First-principles data

When gaseous SeMe(NiPr2) (name: (diisopropylamido)(methyl)selenium) is calculated with ωB97M-V//ωB97X-D3(BJ) (remark: not checked against measurements; the ion is at best metastable), the adiabatic IE is 7.02 eV.
We ran PBE0-D3(BJ)//ωB97X-D3(BJ) on gaseous SMe (name: methanethiyl radical) (remark: not checked against measurements) and found that its adiabatic IP (cation undergoes rearrangement) is 8.01 eV.